Simulation summary

crystal & functional & remark & result \\
\hline
Cmcm LaRh(010) on a R-3 La4Ti3O12(0001) substrate & r2SCAN+rVV10 with HSE06 band edges & this method failed a lab check: a barrier's change between two metals on one substrate & barrier height ΦBn 0.41 eV; barrier height ΦBp 4.09 eV \\
VCoSi/6H-SiC(000-1) metal-semiconductor junction & r2SCAN with HSE06 band edges & this method failed its lab check & barrier height ΦBn 1.06 eV; barrier height ΦBp 1.85 eV \\
P21/m tantalum triselenide (001) on a R3m molybdenum disulfide (0001) substrate & r2SCAN+rVV10 with HSE06 band edges & this method failed a lab check: a barrier's change between two metals on one substrate & barrier height ΦBn 1.16 eV; barrier height ΦBp 0.25 eV \\
R-3m PtCoO2(01-12) on an Amm2 barium titanate (010) substrate & r2SCAN+rVV10 with HSE06 band edges & this method failed a lab check: a barrier's change between two metals on one substrate & barrier height ΦBn 0.44 eV; barrier height ΦBp 3.07 eV \\
Co2Si on Si(111), with segregated Pt & r2SCAN with HSE06 band edges & this method failed its lab check & barrier height ΦBn 0.56 eV; barrier height ΦBp 0.56 eV \\
Fm-3m dirhodium phosphide (111) on a P-3m1 zirconium diselenide (0001) substrate & r2SCAN+rVV10 with HSE06 band edges & this method failed a lab check: a barrier's change between two metals on one substrate & barrier height ΦBn 0.14 eV; barrier height ΦBp 0.71 eV \\
a-Al2Ca2O5/silicon interface & r2SCAN with hybrid band edges & a learned potential made the glass; this method failed its lab check & conduction band offset (Al2Ca2O5 minus Si) 1.663 eV; valence band offset (barrier for holes from Si into Al2Ca2O5) 3.57 eV \\
Im-3m niobium(110) on a Fm-3m manganese(II) oxide (100) substrate & r2SCAN+rVV10 with HSE06 band edges & this method failed a lab check: a barrier's change between two metals on one substrate & barrier height ΦBn 0.44 eV; barrier height ΦBp 2.57 eV \\
Au5Sn/c-BN(110) metal-semiconductor junction & r2SCAN with HSE06 band edges & this method failed its lab check & barrier height ΦBn 2.36 eV; barrier height ΦBp 3.43 eV \\
Fd-3m LaRh2(100) on a P4/nmm Ba2OTe(001) substrate & r2SCAN+rVV10 with HSE06 band edges & this method failed a lab check: a barrier's change between two metals on one substrate & barrier height ΦBn 0.35 eV; barrier height ΦBp 2.06 eV \\
a-GaO1.29N0.14/gallium nitride interface & r2SCAN with hybrid band edges & a learned potential made the glass; this method failed a lab check: barrier for electrons & conduction band offset (GaO1.29N0.14 minus GaN) 0.263 eV \\
Pm-3m HoRh(110) on a R-3m KErS2(10-14) substrate & r2SCAN+rVV10 with HSE06 band edges & this method failed a lab check: a barrier's change between two metals on one substrate; 4f levels left out & barrier height ΦBn 0.22 eV; barrier height ΦBp 2.98 eV \\
I4/mmm ZrH2(101) on Cm InGa3N4(010) [wurtzite (11-20)] & r2SCAN+rVV10 with HSE06 band edges & this method failed a lab check: a barrier's change between two metals on one substrate & barrier height ΦBn 0.28 eV; barrier height ΦBp 1.91 eV \\
lanthanum tristannide/zinc oxide (0001) metal-semiconductor junction & r2SCAN with HSE06 band edges & this method failed its lab check & barrier height ΦBn -0.94 eV; barrier height ΦBp 3.43 eV \\
titanium nitride (001) deposited on yttrium disilicate (111) & r2SCAN+rVV10 with HSE06 band edges & - & barrier height ΦBn 1.70 eV \\
ditantalum silicide/silicon(100) metal-semiconductor junction, with segregated Pt & r2SCAN with HSE06 band edges & this method failed its lab check & barrier height ΦBn 0.56 eV; barrier height ΦBp 0.56 eV \\